{"formula": "monoclinic In2SbSe5", "sg": "Pm, no. 6", "case": "ISPIN = 1", "xc": "r2SCAN+rVV10", "average volume per atom [A^3/atom]": 27.8}
{"formula": "GeRuSiO6", "sg": "P21", "xc": "DFT-r2SCAN", "average volume per atom [A^3/atom]": 11.0}